{"compound": "Ba5P8", "space_group": "#12", "method": "r2SCAN+rVV10 shifted to the HSE06 gap", "n_∞": 2.91, "electronic dielectric constant": 8.49, "refractive index at a wavelength of 589 nm": 3.41, "double refraction at long wavelengths": 0.019, "optical birefringence at 589 nm": 0.159, "absorption threshold for vertical transitions at α = 1 μm⁻¹ [eV]": 1.68}
{"compound": "HfTi4Al", "space_group": "Cmmm", "method": "r²SCAN", "heat of formation [eV per atom]": -0.13}